First-principles data

Task: estimate the HSE06 on r2SCAN geometries result for an O atom (bonded to 3 Ga; 2.73 Å from the defect) at interstitial H (charge -1; as H on metal; nearest metals Ga at 1.7 Å, In at 2.0 Å, Ga at 2.7 Å, In at 3.3 Å and In at 3.3 Å) in amorphous In-Ga oxide (In:Ga = 1:1) (remark: such values missed their lab check; a learned potential made the glass; usually not the lowest form at this charge).
Answer: ¹⁷O quadrupole coupling constant (C_Q) 5.82 MHz